Calculated properties

a mean-field microkinetic model on optB88-vdW//rev-vdW-DF2 (worse than guessing on published processes) run on thermal ALD of Mo5Si3 on Si-terminated Mo5Si3(110) from Mo((CH3)3CN)2(N(CH3)2)2, then SiH4, doses: 10 Pa for 2 s then 100 Pa for 10 s, with 5 s purges (remark: this model missed its lab check; growth from the precursor alone may be false; the model has no sink for the precursor's carbon, so any that stays limits growth; saturation is unsure, as dense layers rebuild the surface; no growth of Mo5Si3, with solid SiC favoured; that may be false, as this functional puts deposition too far uphill) finished: net Mo deposition per ALD cycle at 100 °C = 0.00 atoms/nm², net Si deposition per ALD cycle at 100 °C = 0.00 atoms/nm², net Mo deposition per ALD cycle at 200 °C = 0.013 atoms/nm², net Si deposition per ALD cycle at 200 °C = 0.026 atoms/nm²
a mean-field microkinetic model on RPBE//rev-vdW-DF2 (worse than guessing on published processes) run on thermal-mode ALD Mo on Mo(111) (precursor: Mo(C6H6)2, co-reactant: HCOOH), doses: 10 Pa for 2 s then 100 Pa for 10 s, with 5 s purges (remark: this model missed its lab check; the model has no sink for the precursor's carbon, so any that stays limits growth; saturation is unsure, as dense layers rebuild the surface; no growth of Mo, with solid Mo2C favoured; that may be false, as this functional puts deposition too far uphill) finished: net Mo deposition per ALD cycle at 200 °C = 0.00 atoms/nm², net Mo deposition per ALD cycle at 300 °C = 0.00 atoms/nm²